{"compound": "SnGe12Si3", "space_group": "P3m1", "system": "Al on the Si site (Al_Si) (site 2 of 3), 1 in 9", "method": "r2SCAN", "a-axis lattice constant [Å]": 4.007, "cell length c [Å]": 26.47, "⟨d⟩ from the doped site to its 4 NNs [Å]": 2.477, "change in average atomic volume [%]": 0.339}
{"compound": "Ga2Al5Sb7", "space_group": "R3m", "system": "Pb on the Al site (Pb_Al) (site 3 of 5), 20% Pb", "method": "r2SCAN", "a-axis lattice constant [Å]": 4.391, "cell length c [Å]": 77.79, "⟨d⟩ from the doped site to its 4 NNs [Å]": 2.998, "change in average atomic volume [%]": 5.570}